Calculated properties

orthorhombic V<sub>8</sub>SO<sub>15</sub> (Imm2, No. 44) / PBEsol / average DOS within approximately ±0.4 eV of the Fermi level: 0.539 states/eV per atom / spin polarization P close to the Fermi level: 65.41 % / maximum site-projected spin moment: 0.930 μ_B
rhombohedral Cr<sub>3</sub>Cu<sub>2</sub>SbSe<sub>8</sub> (R-3m, No. 166), neutral selenium-site vacancy (next to 3 Cr and 1 Cu), 28-atom host supercell, chemical potentials taken from the elemental phases / PET-OMat-S (machine-learned potential) / defect formation energy: 2.2 eV
tetragonal Sn<sub>4</sub>Cu<sub>3</sub>PdSr<sub>2</sub> (P-4m2, No. 115), neutral palladium on the tin site (site 2 of 3), 30-atom host supercell, chemical potentials taken from the elemental phases / r²SCAN / defect formation energy: 0.0 eV
monoclinic Sr<sub>2</sub>N<sub>2</sub>Cl (C2/c, No. 15), neutral nitrogen-site vacancy, 30 atoms/cell / r²SCAN / average DOS within approximately ±0.4 eV of the Fermi level: 0.372 states/eV per atom
GaAl2N3 (I-4m2), (100) surface, 9.4 Å film / TM (remark: doubtful: it includes the strain energy of another functional's geometry) / surface energy γ: 2.4 J m-2
Nb3VAu2 (Amm2) / TPSS / average DOS within approximately ±0.4 eV of the Fermi level: 0.744 states/eV per atom
ordered InSe<sub>0.75</sub>S<sub>0.25</sub>, sheet / r²SCAN (remark: doubtful: the cell and its end members may not have kept one structure) / ΔE<sub>mix</sub> vs. isostructural 2D InSe and 2D InS: 2.726 meV per atom
orthorhombic Sc<sub>2</sub>S<sub>3</sub> (Fddd, No. 70), palladium dopant on a scandium site (site 1 of 2), 1 out of 16 / HSE06 / theoretical maximum gap around the Fermi energy: 1.238 eV / theoretical energy gap between occupied and unoccupied states: 1.238 eV / total spin magnetic moment of the cell: 1 μ_B / maximum site-projected spin moment: 0.422 μ_B [observed: undoped Sc2S3 (Fddd): band gap 2.8 eV]